First-principles data

Compound  Space group  System  Theory  Remark  Result
ZrNbVN  #99  -  PBEsol+DMFT  -  maximum long-time d-shell magnetic moment in the paramagnetic phase 0.489 μB; maximum equal-time d-shell moment 1.934 μB; effective mass enhancement 1.286
YPdAs  Pnma  -  PBEsol+DMFT  -  maximum long-time d-shell magnetic moment in the paramagnetic phase 0.000 μB; maximum equal-time d-shell moment 0.726 μB
V2Pt2S3Se5  P1  Cr substituting for V (next to 3 S and 3 Se), 1 in 4  PBEsol+DMFT  -  maximum long-time d-shell magnetic moment in the paramagnetic phase 3.071 μB; maximum equal-time d-shell moment 3.308 μB
Ag3VTe4  #215  Bi substitutional on Te, 25% Bi-doped  PBEsol+DMFT  -  maximum long-time d-shell magnetic moment in the paramagnetic phase 0.303 μB; maximum equal-time d-shell moment 1.934 μB
NiV2F12  P-1  sheet, 1 layer  PBEsol+DMFT  -  maximum long-time d-shell magnetic moment in the paramagnetic phase 1.892 μB; maximum equal-time d-shell moment 1.922 μB
NiCu  #166  (10-11) surface plane, 4.3 Å thin film  PBEsol+DMFT  -  maximum long-time d-shell magnetic moment in the paramagnetic phase 0.443 μB; maximum equal-time d-shell moment 1.028 μB; effective mass enhancement 3.062
Hf2MnPd9  #123  Sc substitutional on Hf, 1 out of 4  PBEsol+DMFT  -  maximum long-time d-shell magnetic moment in the paramagnetic phase 4.119 μB; maximum equal-time d-shell moment 4.192 μB
Fe3PtPd2  #47  -  PBEsol+DMFT  -  maximum long-time d-shell magnetic moment in the paramagnetic phase 2.748 μB; maximum equal-time d-shell moment 2.906 μB
MnCu3In4  #139  -  PBEsol+DMFT  -  maximum long-time d-shell magnetic moment in the paramagnetic phase 2.736 μB; maximum equal-time d-shell moment 3.050 μB
InSb-IV  #63  Fe substitutional on In (site 2 of 2), 1 out of 12  PBEsol+DMFT  -  maximum long-time d-shell magnetic moment in the paramagnetic phase 2.554 μB; maximum equal-time d-shell moment 2.747 μB
Ta5W4Pd  P4/mmm  neutral Ta vacancy (next to 4 Pd, 6 Ta and 4 W), 40-atom cell  PBEsol+DMFT  -  maximum long-time d-shell magnetic moment in the paramagnetic phase 0.005 μB; maximum equal-time d-shell moment 0.832 μB
MnPd3  #194  neutral Mn vacancy, 24 atoms/cell  PBEsol+DMFT  -  maximum long-time d-shell magnetic moment in the paramagnetic phase 4.149 μB; maximum equal-time d-shell moment 4.223 μB
VWAsP  Pmn21  (010) surface, 11.4 Å film  PBEsol+DMFT  -  maximum long-time d-shell magnetic moment in the paramagnetic phase 0.224 μB; maximum equal-time d-shell moment 1.895 μB; effective mass enhancement 1.144
BiCrO3  #62  -  PBEsol+DMFT  not the ground state  maximum long-time d-shell magnetic moment in the paramagnetic phase 2.901 μB; maximum equal-time d-shell moment 3.042 μB
RuCo2Ag  #156  (11-20) surface plane, 3.9 Å thin film  PBEsol+DMFT  -  maximum long-time d-shell magnetic moment in the paramagnetic phase 1.738 μB; maximum equal-time d-shell moment 1.914 μB
Ti3VTe8  #166  neutral antisite Te on the Ti sublattice, 24 atoms/cell  PBEsol+DMFT  -  maximum long-time d-shell magnetic moment in the paramagnetic phase 1.879 μB; maximum equal-time d-shell moment 2.483 μB
VMo4Si10  #139  As substitutional on Si (site 1 of 5), 10% As-doped  PBEsol+DMFT  -  maximum long-time d-shell magnetic moment in the paramagnetic phase 0.112 μB; maximum equal-time d-shell moment 1.818 μB
V2Pd  #129  (100) surface plane, 4.4 Å thin film  PBEsol+DMFT  -  maximum long-time d-shell magnetic moment in the paramagnetic phase 0.584 μB; maximum equal-time d-shell moment 2.023 μB; effective mass enhancement 1.433
L12 Fe3Ga  -  -  PBEsol+DMFT  -  maximum long-time d-shell magnetic moment in the paramagnetic phase 1.778 μB; maximum equal-time d-shell moment 2.324 μB
NbCrP  P-62m  (10-10) surface, 22.1 Å film  PBEsol+DMFT  -  maximum long-time d-shell magnetic moment in the paramagnetic phase 0.955 μB; maximum equal-time d-shell moment 2.262 μB; effective mass enhancement 1.403
SrMn2F6  #12  Zn substitutional on Mn, 1 out of 8  PBEsol+DMFT  not the ground state  maximum long-time d-shell magnetic moment in the paramagnetic phase 4.919 μB; maximum equal-time d-shell moment 4.927 μB
Ba3FeTa2O9  #164  -  PBEsol+DMFT  -  maximum long-time d-shell magnetic moment in the paramagnetic phase 3.839 μB; maximum equal-time d-shell moment 3.865 μB
LaCoAs2  #129  neutral La vacancy, 32 atoms/cell  PBEsol+DMFT  -  maximum long-time d-shell magnetic moment in the paramagnetic phase 0.456 μB; maximum equal-time d-shell moment 1.463 μB
FePt6Cu  #123  Ga substitutional on Cu, 1 out of 4  PBEsol+DMFT  -  maximum long-time d-shell magnetic moment in the paramagnetic phase 2.855 μB; maximum equal-time d-shell moment 3.010 μB